non-crystalline (SiO₂)₀.₆₆₇(B₂O₃)₀.₂₃₃(P₂O₅)₀.₁ by r2SCAN with HSE06's shift (remark: a learned potential made the glass) → calculated Eg (Tauc) 7.97 eV, refractive index at a wavelength of 633 nm 1.485
non-crystalline Ge₅Si₁₄Te₄₅Se₃₆ (at.%) by r2SCAN with HSE06's shift (remark: a learned potential made the glass; this method failed a lab check: Tauc gap, between like materials) → calculated Eg (Tauc) 0.932 eV
amorphous Si oxynitride with 35% N by r2SCAN with HSE06's shift (remark: a learned potential made the glass) → calculated Eg (Tauc) 5.01 eV, refractive index at a wavelength of 633 nm 1.669
amorphous P15Ge10Te40Se35 by r2SCAN with HSE06's shift (remark: a learned potential made the glass; this method failed a lab check: Tauc gap, between like materials) → calculated Eg (Tauc) 0.925 eV
non-crystalline Ge₁₄Sb₂₀Se₅₀S₁₆ (at.%) by r2SCAN with HSE06's shift (remark: a learned potential made the glass; this method failed a lab check: Tauc gap, between like materials) → calculated Eg (Tauc) 1.70 eV
non-crystalline (HfO₂)₀.₆₄₄(Al₂O₃)₀.₁₃(MgO)₀.₂₂₆ by r2SCAN with HSE06's shift (remark: a learned potential made the glass) → calculated Eg (Tauc) 5.67 eV, refractive index at a wavelength of 633 nm 1.934
non-crystalline Ge₂₄As₂₆Sb₂₀Te₃₀ (at.%) by r2SCAN with HSE06's shift (remark: a learned potential made the glass; this method failed a lab check: Tauc gap, between like materials) → calculated Eg (Tauc) 0.402 eV
amorphous Hf55Al45 oxide by r2SCAN with HSE06's shift (remark: a learned potential made the glass) → calculated Eg (Tauc) 5.68 eV, refractive index at a wavelength of 633 nm 1.950